Simulation summary

Task: estimate the r²SCAN result for hexagonal PtLi2Si3 in P63/mmc.
Answer: shear modulus 68 GPa and Young's modulus 170 GPa

Q: What does r²SCAN give for trigonal Ti2Pb2Rb2O7 in P-3m1?
A: The shear modulus is 19 GPa and the Young's modulus is 49 GPa.

Task: estimate the r²SCAN result for orthorhombic PtCo35Y12B24 in Cmmm.
Answer: shear modulus 139 GPa and Young's modulus 341 GPa

Q: What does r²SCAN give for cubic Nb24O25 in Pm-3m?
A: The shear modulus is 140 GPa and the Young's modulus is 355 GPa.

Q: What does r²SCAN give for K6Nb5V5O28 in Cm?
A: The shear modulus is 24 GPa and the Young's modulus is 61 GPa.

Task: estimate the r²SCAN result for trigonal Zr2O2N in P-3m1.
Answer: shear modulus 64 GPa and Young's modulus 174 GPa

Task: estimate the r²SCAN result for Cs6Cu12ScTi2Mo2ReTe8Se12S4 in C2.
Answer: shear modulus 12 GPa and Young's modulus 29 GPa

Q: What does r²SCAN give for Ba3Hf5O13 in I-4m2?
A: The shear modulus is 86 GPa and the Young's modulus is 222 GPa.

Q: What does r2SCAN+rVV10 give for orthorhombic Sn3PdO8 in Cmmm?
A: The shear modulus is 91 GPa and the Young's modulus is 240 GPa.

Task: estimate the r²SCAN result for trigonal SnPb2Zr4Hf2C4 in P3m1.
Answer: shear modulus 84 GPa and Young's modulus 208 GPa

Q: What does r2SCAN+U+rVV10 give for MnTa2F12 in R-3?
A: The shear modulus is 14 GPa and the Young's modulus is 35 GPa.

Q: What does r²SCAN give for monoclinic Nb12LiC9O6 in C2/m?
A: The shear modulus is 79.1 GPa and the Young's modulus is 198 GPa.

Task: estimate the r²SCAN result for tetragonal Al7OsRu5 in I4mm.
Answer: shear modulus 118 GPa and Young's modulus 300 GPa

Q: What does r²SCAN give for monoclinic Zr2Sc4BaGeC4 in P21/m?
A: The shear modulus is 35 GPa and the Young's modulus is 87 GPa.

Q: What does r²SCAN give for cubic Be8Cu3Rh5 in Pm-3m?
A: The shear modulus is 107 GPa and the Young's modulus is 271 GPa.

Q: What does r²SCAN give for tetragonal Zr2HfN4 in I-42d?
A: The shear modulus is 113 GPa and the Young's modulus is 285 GPa.

Q: What does r2SCAN+rVV10 give for tetragonal AlIn2RbCs2Se6 in I4/mcm?
A: The shear modulus is 15 GPa and the Young's modulus is 37 GPa.

Q: What does r²SCAN give for monoclinic NbTlO4 in P2/c?
A: The shear modulus is 49 GPa and the Young's modulus is 132 GPa.

Task: estimate the r²SCAN result for orthorhombic uranium borocarbide in Cmcm.
Answer: shear modulus 142 GPa and Young's modulus 339 GPa

Q: What does r²SCAN give for triclinic W7PbCa23PoO48 in P-1?
A: The shear modulus is 67 GPa and the Young's modulus is 170 GPa.

Task: estimate the r²SCAN result for ThCu2In in Fm-3m.
Answer: shear modulus 33 GPa and Young's modulus 89 GPa

Task: estimate the r²SCAN result for orthorhombic AlPtNi4Co4 in Cmmm.
Answer: shear modulus 100 GPa and Young's modulus 260 GPa

Q: What does r²SCAN give for Ti5Os2O2 in I4/mmm?
A: The shear modulus is 138 GPa and the Young's modulus is 345 GPa.

Task: estimate the r2SCAN+rVV10 result for tetragonal Mg9BaRb17OF35 in I4mm.
Answer: shear modulus 24 GPa and Young's modulus 64 GPa